First-principles data

compound  space group  system  method  computed VBM–CBM gap [eV]
Ni8AuInSn2  P3m1  at 8 GPa  DFT-HSE06  0.00
tetragonal SrPdTe  I41md, tetragonal  -  PBEsol0  1.17
orthorhombic MgZn3S2Se2  Cmm2, orthorhombic  -  DFT-PBEsol  1.73
CoNi2Si2  I4/mmm  on the lattice of WNi2Si2  WC  0.00